With r2SCAN+D3(BJ)-ATM, we obtain for the (110) surface of Pd5Ag4Zn (P4/mmm) (8.0 Å film) (remark: doubtful) an average DOS within approximately ±0.2 eV of the Fermi level of 0.361 states/eV per atom.